Simulation summary

YPSe4 (P-1) by r2SCAN+rVV10 → number of electrons in occupied 4d states per Y atom 1.7, number of electrons in occupied 3p states per P atom 2.9, number of electrons in occupied 4p states per Se atom 4.4, centroid of the occupied Se 4p PDOS (E_VBM = 0) -2.23 eV
LiBiB2O5 (C2/c) by r²SCAN → number of electrons in occupied 2p states per O atom 5.0, centroid of the occupied O 2p PDOS (E_VBM = 0) -3.08 eV
Sr₂Ir₃CuSn₄ (P4̄m2) by r²SCAN → number of electrons in occupied 5d states per Ir atom 8.3, iridium 5d band centre (filled states only, Fermi level at zero) -2.43 eV, number of electrons in occupied 3d states per Cu atom 9.8, copper 3d band centre (filled states only, Fermi level at zero) -3.21 eV, number of electrons in occupied 5s states per Sn atom 1.5, tin 5s band centre (filled states only, Fermi level at zero) -7.89 eV
Zr₂Au₄Zn₃ (C2/m) by r²SCAN → number of electrons in occupied 4d states per Zr atom 3.4, zirconium 4d band centre (filled states only, Fermi level at zero) -2.58 eV, number of electrons in occupied 5d states per Au atom 9.6, gold 5d band centre (filled states only, Fermi level at zero) -5.16 eV, number of electrons in occupied 3d states per Zn atom 10, zinc 3d band centre (filled states only, Fermi level at zero) -7.64 eV
CdIn₂Cl₂F₂ (C2/m) by r2SCAN+rVV10 → number of electrons in occupied 4d states per Cd atom 10, centroid of the occupied Cd 4d PDOS (E_VBM = 0) -7.83 eV, number of electrons in occupied 5s states per In atom 1.7, centroid of the occupied In 5s PDOS (E_VBM = 0) -1.86 eV, number of electrons in occupied 5p states per In atom 0.7, centroid of the occupied In 5p PDOS (E_VBM = 0) -3.14 eV
SrPd2InGe (P4/nmm) by r²SCAN → number of electrons in occupied 4s states per Ge atom 1.5, germanium 4s band centre (filled states only, Fermi level at zero) -8.88 eV, number of electrons in occupied 4p states per Ge atom 3.1, germanium 4p band centre (filled states only, Fermi level at zero) -3.08 eV
Hf3Mn2Ga6 (Pmmn) by r²SCAN → number of electrons in occupied 4p states per Ga atom 2.3, gallium 4p band centre (filled states only, Fermi level at zero) -3.54 eV
CsNiAcF₆ (Imma) by r2SCAN+U → number of electrons in occupied 5f states per Ac atom 0.4, centroid of the occupied Ac 5f PDOS (E_VBM = 0) -2.89 eV, number of electrons in occupied 2p states per F atom 5.6, centroid of the occupied F 2p PDOS (E_VBM = 0) -2.61 eV
C₆H₈N₂O₃S (P2₁/c) by r2SCAN+rVV10 → number of electrons in occupied 2p states per N atom 4.0, centroid of the occupied N 2p PDOS (E_VBM = 0) -6.99 eV, number of electrons in occupied 3p states per S atom 1.5, centroid of the occupied S 3p PDOS (E_VBM = 0) -7.34 eV
Ba₆As₃O₂ (I4/mmm) by r2SCAN+rVV10 → number of electrons in occupied 5p states per Ba atom 5.9, barium 5p band centre (filled states only, Fermi level at zero) -12.54 eV, number of electrons in occupied 4s states per As atom 1.8, arsenic 4s band centre (filled states only, Fermi level at zero) -8.68 eV, number of electrons in occupied 4p states per As atom 4.7, arsenic 4p band centre (filled states only, Fermi level at zero) -0.58 eV
Ba3AlSb2O9 (P-3m1) by r²SCAN → number of electrons in occupied 5p states per Ba atom 5.9, barium 5p band centre (filled states only, Fermi level at zero) -13.03 eV, number of electrons in occupied 3p states per Al atom 0.7, aluminum 3p band centre (filled states only, Fermi level at zero) -6.53 eV, number of electrons in occupied 5s states per Sb atom 1.0, antimony 5s band centre (filled states only, Fermi level at zero) -9.30 eV
C₃₀H₃₈N₆O₂ (P1̄) by r2SCAN+rVV10 → number of electrons in occupied 2p states per C atom 2.7, centroid of the occupied C 2p PDOS (E_VBM = 0) -5.85 eV, number of electrons in occupied 1s states per H atom 0.7, centroid of the occupied H 1s PDOS (E_VBM = 0) -6.04 eV, number of electrons in occupied 2p states per O atom 4.1, centroid of the occupied O 2p PDOS (E_VBM = 0) -5.40 eV
Ti₂GaN (R3m) by r²SCAN → number of electrons in occupied 2p states per N atom 4.1, nitrogen 2p band centre (filled states only, Fermi level at zero) -5.57 eV
RbBeScSe₃ (Cmcm) by r2SCAN+rVV10 → number of electrons in occupied 4p states per Rb atom 6.0, centroid of the occupied Rb 4p PDOS (E_VBM = 0) -10.74 eV, number of electrons in occupied 3d states per Sc atom 1.6, number of electrons in occupied 4p states per Se atom 4.7, centroid of the occupied Se 4p PDOS (E_VBM = 0) -2.23 eV
NpIrSn (Amm2) by r²SCAN → number of electrons in occupied 5s states per Sn atom 1.3, tin 5s band centre (filled states only, Fermi level at zero) -7.89 eV, number of electrons in occupied 5p states per Sn atom 2.5, tin 5p band centre (filled states only, Fermi level at zero) -3.19 eV
ScCu₂Au (I4/mmm) by r²SCAN → number of electrons in occupied 3d states per Sc atom 2.0, scandium 3d band centre (filled states only, Fermi level at zero) -2.66 eV, number of electrons in occupied 3d states per Cu atom 9.7, copper 3d band centre (filled states only, Fermi level at zero) -3.06 eV, number of electrons in occupied 5d states per Au atom 9.6, gold 5d band centre (filled states only, Fermi level at zero) -5.41 eV